Simulation summary

Compound & Space group & System & Theory & Remark & Result \\
\hline
Ga3In2AlAs6 & P31m & - & DFT-PBEsol & - & volume 24.6 Å³ per atom \\
NbSi2C3 & I-4m2 & neutral C vacancy (next to 2 Nb and 2 Si), 30-atom cell & DFT-PBE & doubtful & density of states within about 0.4 eV of the Fermi level 0.301 states/eV per atom \\
NbN (niobium nitride) & - & (10-10) film, around 8 Å in thickness & DFT-HSE06 & - & calculated band gap 0.00 eV \\
ZnSiN2 & R3m & (11-20) surface, 6.1 Å film & DFT-PBEsol & - & electron affinity 4.23 eV \\
FeNi & - & (101) film, ~10 Å slab cut parallel to {111} of the cubic parent structure, with Ru occupying the outermost Fe sites & DFT-PBE & - & magnetic moment 1.24 μB per atom \\
α-quartz GeO2 & P3221 & (0001) surface, 11.3 Å film & DFT-r2SCAN & - & electron affinity 4.88 eV \\
Tl3ClBr2 & P-6m2 & S at the Br position, 1/8 substitution & DFT-PBEsol & - & lattice constant a 4.354 Å; lattice constant c 11.89 Å; mean distance from the doped site to its 6 nearest neighbours 3.019 Å; change in volume per atom -3.834 % \\
CoRh & R-3m & (10-10) face, film thickness 3.8 Å & DFT-PBEsol & - & density of states within about 0.2 eV of the Fermi level 1.606 states/eV per atom; spin polarisation near the Fermi level -29.43 %; largest spin moment on one atom 1.975 μB \\